Computed values

MS1 run on TiWSi2O8 (space group Pmm2), 2 + 2 superlattice (remark: doubtful: it includes the strain energy of another functional's geometry) finished: formation energy = -2.46 eV per atom
SCAN run on monoclinic Ba₂BiSbO₆, 1 + 1 superlattice (remark: doubtful: it includes the strain energy of another functional's geometry) finished: formation energy = -2.28 eV per atom
DFT-HSE06 run on AgCuAl₂Se₂Te₂ (space group #5) finished: density = 5.064 g/cm³, mean distance to the nearest neighbour = 2.509 Å, lattice constant a = 8.493 Å, lattice constant b = 11.54 Å, lattice constant c = 5.975 Å, β of the conventional cell = 134.3 °
BEEF-vdW run on TiPtSi (space group #62) (remark: doubtful: it includes the strain energy of another functional's geometry) finished: formation energy = -0.95 eV per atom
DFT-r2SCAN run on CVMo (space group #164), 2 + 2 superlattice finished: volume = 11.7 Å³ per atom
vdW-DF run on FeCoC (space group #10), 1 + 1 superlattice finished: density of states within about 0.4 eV of the Fermi level = 0.953 states/eV per atom, spin polarisation near the Fermi level = -37.51 %, largest spin moment on one atom = 1.478 μB
DFT-PBEsol run on ordered Cr₄In₀.₅Ga₀.₅ (space group #83), 1 + 1 superlattice (remark: not the ground state; doubtful) finished: formation energy = 0.12 eV per atom
DFT-HSE06 run on SrPdAu₄ (space group #187) (remark: doubtful: it includes the strain energy of another functional's geometry) finished: formation energy = -0.53 eV per atom
rMS-RPBEl run on Ba₄Hg₃Ga (space group #25) finished: density of states within about 0.4 eV of the Fermi level = 0.871 states/eV per atom
PET-OMAD-S (machine-learned potential) run on TiNbPd4Al2 (space group P-6m2), 1 + 1 superlattice finished: bulk modulus = 165 GPa
DFT-r2SCAN run on HfZrCS (space group P-6m2) finished: lattice constant a = 3.403 Å, lattice constant c = 12.11 Å, density = 8.579 g/cm³, mean distance to the nearest neighbour = 2.393 Å, mean distance from S to its 6 nearest neighbours = 2.676 Å
DFT-r2SCAN run on SnSiC (space group #119) finished: density of states within about 0.4 eV of the Fermi level = 0.288 states/eV per atom